Formula  Functional  Remark  ε(0)
amorphous 39.9In2O3–49ZnO–11.2WO3 (mol%)  DFT (r2SCAN)  a learned potential made the glass  17.1
amorphous 69.5In2O3–30.5HfO2 (mol%)  DFT (r2SCAN)  a learned potential made the glass  17.0